Computed values

Calculations on ThIBr (space group P2_1/m) with r2SCAN+rVV10 yield a mean Bader charge on thorium atoms of 1.34 e, a mean Bader charge on iodine atoms of -0.63 e and a mean Bader charge on bromine atoms of -0.71 e.
Calculations on CuSnAsS4 (space group Imma) with DFT (r2SCAN) yield an elastic shear modulus of 34.6 GPa, a modulus of elasticity of 90.4 GPa, a Poisson ratio (ν) of 0.31, a density of 4.52 g/cm³, a bulk modulus of 78.2 GPa and a universal elastic anisotropy (A_U) of 0.27.
With hybrid DFT (HSE06), we obtain for C14H14N2O3 (space group P-1) a calculated lowest direct bandgap of 3.25 eV and a calculated E_g^SOC of 3.21 eV.
Calculations on RbNaLiSb (space group R3m) with r2SCAN+rVV10 yield a convex hull distance ΔE_hull of 59 meV atom⁻¹, a cohesive energy of the solid of 2.16 eV atom⁻¹, a density of 2.81 g/cm³ and a formation energy with SOC of -0.565 eV atom⁻¹.
Calculations on C8H10O4 (space group P-1) with r2SCAN+rVV10 yield a mean Bader charge on carbon atoms of 0.49 e, a mean Bader charge on hydrogen atoms of 0.09 e and a mean Bader charge on oxygen atoms of -1.19 e.
Calculations on potassium technetium sulfide (K2Tc3S6) (space group C2/c) with DFT (r2SCAN) yield a mean Bader charge on potassium atoms of 0.83 e, a mean Bader charge on technetium atoms of 0.92 e and a mean Bader charge on sulfur atoms of -0.74 e.
With DFT (r2SCAN), we obtain for HfTa2Nb2 (space group R-3m) a volume-normalized absorption cross section of a small nanosphere in water (400–700 nm) of 18 μm²/μm³ and a volume-normalized absorption cross section of a small nanosphere in water (700–1350 nm) of 3.1 μm²/μm³.
Calculations on iron chromium selenide (Fe2CrSe4) (space group Cm) with DFT (r2SCAN) yield an electron effective mass m_n* (density of states) of 5.7 m_0, an effective conduction band density of states (300 K) of 3.4e+20 cm⁻³, an energy difference from the first conduction band to the next with the same spin of 0.09 eV, an effective mass of holes of 1.1 m_0, a density of states effective mass of holes of 1.7 m_0 and a VB effective density of states at 300 K of 5.3e+19 cm⁻³.